DFT results

Task: estimate the DD-RSH-CAM result for interstitial Ni in diamond-cubic Ge (Fd-3m) (remark: this charge state isn't settled).
Answer: distance between Ni and its nearest neighbor Ge in the +1 charge state 2.42 angstrom

Task: estimate the RPBE//r2SCAN+rVV10 result for the ligand transfer F* + AlCl(CH3)2 → CH3* + AlFCl(CH3), which hands CH3 to a top Al atom (originally bonded to 6 F) on sixfold-coordinated site on the α-AlF3 (01-12) surface (simulation cell with a 1.92 nm² cross-section parallel to the surface) (remark: r2SCAN+rVV10 missed its lab check on barriers; a higher saddle may lie on the way; a lower path may exist; the barrier may be largely the molecule's release from another site; the saddle may be that of another motion).
Answer: activation energy Ea, referenced to the adsorbed state 1.45 eV, transition state energy with respect to the separated reactants 0.44 eV, reverse barrier from the adsorbed products 1.80 eV and effective barrier including desorption, defined as the largest rise from any state to a later state 1.53 eV

Q: What does PBE0-D3(BJ)//ωB97X-D3(BJ) give for the product complex (PC) for the ligand exchange AlF3(g) + Zn(C2H5)2(g) → Al(C2H5)F2(g) + Zn(C2H5)F(g) (singlet spin state) (remark: not checked against measurements)?
A: The enthalpy at 298 K with respect to the infinitely separated reactants is -129.7 kJ mol⁻¹.

Q: What does r2SCAN-D4//ωB97X-D3(BJ) give for the gas-phase DI process e⁻ + RuF2(NH2) → 2e⁻ + RuF2⁺ + NH2 (remark: not checked against measurements; a ground state's spin is unsure)?
A: The thermodynamic energy threshold E_thr at 0 K is 12.37 eV.